When Nb5Ga3 (I4/mcm) (structure optimized with r2SCAN) is calculated with PBEsol + Boltzmann transport with a constant mean free path (remark: the same calculation in r2SCAN missed its lab check; a component's sign depends on the scattering that is assumed; may not be converged; so anisotropic that a polycrystal's value can lie far from the mean), the 295 K ordinary Hall coeff. (low field, B along a, − for electrons, + for holes) is 0.418 ×10⁻¹⁰ m³/C, the 295 K low-field ordinary Hall coefficient (B along c, electrons negative, holes positive) is -2.46 ×10⁻¹⁰ m³/C and the ordinary ⟨RH⟩ (295 K, B → 0, orientation average) is -0.540 ×10⁻¹⁰ m³/C.
When B33 ZrAl (DFT-r2SCAN optimised structure, a0 < c0 < b0) is calculated with r²SCAN + SOC + Boltzmann transport with a constant mean free path (remark: the same calculation in r2SCAN missed its lab check; so anisotropic that a polycrystal's value can lie far from the mean), the 295 K ordinary Hall coeff. (low field, B along a, − for electrons, + for holes) is 12.2 ×10⁻¹⁰ m³/C, the initial slope dρ_H/dB of the ordinary Hall resistivity for B ∥ b at 295 K (negative if electron-like) is 1.28 ×10⁻¹⁰ m³/C, the 295 K low-field ordinary Hall coefficient (B along c, electrons negative, holes positive) is 1.34 ×10⁻¹⁰ m³/C and the ordinary ⟨RH⟩ (295 K, B → 0, orientation average) is 4.94 ×10⁻¹⁰ m³/C.
When ZrCu4Ag (F-43m) (r2SCAN structure) is calculated with r²SCAN + SOC + Boltzmann transport with a constant relaxation time (remark: the same calculation in r2SCAN missed its lab check on Hall coefficients for a constant mean free path; the mean Hall coefficient's sign depends on the scattering that is assumed), the weak-field ordinary Hall coefficient at 295 K is -0.422 ×10⁻¹⁰ m³/C.
We ran HSE06 + Boltzmann transport with a constant relaxation time on RbHg2 (Imma) (r2SCAN-relaxed structure, a < b < c) (remark: the same calculation in r2SCAN missed its lab check on Hall coefficients for a constant mean free path) and found that its 295 K ordinary Hall coeff. (low field, B along a, − for electrons, + for holes) is -5.38 ×10⁻¹⁰ m³/C, its initial slope dρ_H/dB of the ordinary Hall resistivity for B ∥ b at 295 K (negative if electron-like) is -4.08 ×10⁻¹⁰ m³/C, its 295 K low-field ordinary Hall coefficient (B along c, electrons negative, holes positive) is -2.61 ×10⁻¹⁰ m³/C and its ordinary ⟨RH⟩ (295 K, B → 0, orientation average) is -4.02 ×10⁻¹⁰ m³/C.